Simulation summary

Task: estimate the r2SCAN+rVV10 result for monoclinic C8H2O4Br4 in #12.
Answer: average C Bader charge 0.44 e, average H Bader charge 0.66 e, average O Bader charge -1.22 e and average Br Bader charge 0.01 e

Task: estimate the HSE result for orthorhombic H2SO5 in #61.
Answer: calculated lowest direct bandgap 7.36 eV and calculated electronic band gap Eg with SOC included 7.26 eV